Calculations on Ag2Cu2GaInSc2 in P-4m2 with r2SCAN+SOC yield a formation energy of -0.3 eV per atom.
With MACE-MPA-0 (machine-learned potential), we obtain for Mn5Ni7 in Cmmm a formation energy of 0.0 eV per atom.
With PET-OMAD-S (machine-learned potential), we obtain for AgAl2LiSe8Sn2 in Imm2 a formation energy of -0.6 eV per atom.
With SevenNet-l3i5 (machine-learned potential), we obtain for Co2Fe7 in P-3m1 a formation energy of -0.1 eV per atom.
Calculations on S4SnW in Cm with rVV10 yield a formation energy of -0.4 eV per atom.
Calculations on AlBi2FeO6 in P4/mmm with SCAN (remark: doubtful: it includes the strain energy of another functional's geometry) yield a formation energy of -1.7 eV per atom.
With WC, we obtain for Cr2MgO8Sr in I-4m2 (remark: doubtful: it includes the strain energy of another functional's geometry) a formation energy of -2.2 eV per atom.
With PET-OMat-S (machine-learned potential), we obtain for FeMn3 in P63/mmc a formation energy of 0.0 eV per atom.